{"formula": "Ag2MnGeSe4", "sg": "Pmn2_1, no. 31", "xc": "r²SCAN+rVV10", "Ag 4d PDOS per atom integrated over occupied states": 9.8, "silver 4d band centre (filled states only, valence band top at zero) [eV]": -3.45, "Mn 3d PDOS per atom integrated over occupied states": 5.3, "manganese 3d band centre (filled states only, valence band top at zero) [eV]": -3.07, "Ge 4s PDOS per atom integrated over occupied states": 1.3, "germanium 4s band centre (filled states only, valence band top at zero) [eV]": -10.03}
{"formula": "BaMgO2", "sg": "P4/nmm, no. 129", "xc": "r2SCAN meta-GGA", "remark": "elastically unstable", "D_calc [g/cc]": 5.32}